{"compound": "Al", "space_group": "#225", "system": "brittle cleavage along a (111) sheet of Ga solutes occupying Al lattice sites, Ga areal density 3.63 nm⁻², i.e. 1 per 4 in-plane primitive cells, uncharged cell, interlayer spacing 2.30 Å at the cut", "method": "PBEsol on rescaled r²SCAN geometries", "remark": "not checked against measurements", "rigid ΔW_sep per Ga atom (doped minus pure crystal) [eV]": -0.20, "σ_max of the rigid traction–separation curve (estimated at the r²SCAN peak position) [GPa]": 11.4, "relative change in maximum cleavage stress with respect to the pristine crystal, estimated at the separation where the r²SCAN traction peaks [%]": -6.4}